Calculated properties

Compound  Space group  Functional  Birefringence  Refractive index
BaGe2O5  Cmce  r²SCANh, of the electrons alone, at long wavelengths  0.079  1.902
Mg2HgTe3  Cc  r²SCAN, of the electrons alone, at long wavelengths  0.043  2.567